First-principles data

We ran PBEsol (partly with r2SCAN force constants) + T-matrix and Boltzmann transport on manganese at the carbon position in β-SiC (charge +2, 3 unpaired electrons, Mn relaxed off the site, like an interstitial beside a vacancy, no free-carrier scattering, 1e20 defects/cm³) (remark: the same calculation in r2SCAN missed its lab check on dopants that give free carriers; the defect's scattering is probably a little low; leaves out scattering by the defect's spin or reorientation; may not be converged in the phonon mesh; from a small supercell, whose images affect the defect strongly) and found that its lattice thermal conductivity κL at 300 K including only the force-constant perturbation of the defect is 174 W/mK.
When the Zn interstitial (Zn_i) in AlN (neutral defects, 1 × 10²⁰ cm⁻³, directionally averaged) is calculated with HSE06 (partly with r2SCAN force constants) + T-matrix and Boltzmann transport (remark: the same calculation in r2SCAN missed its lab check), the LTC at 300 K with a 20 nm boundary MFP is 24.9 W/mK, the LTC at 300 K with a 100 nm boundary MFP is 46.1 W/mK and the LTC at 300 K with a 1000 nm boundary MFP is 69.0 W/mK.